Q: What does TASK give for chalcopyrite copper gallium telluride (uniaxial [100] strain of -1.5%)?
A: The calculated electronic band gap is 1.10 eV.
As measured, unstrained CuGaTe2 (chalcopyrite, I-42d) has a band gap of 1.23 eV.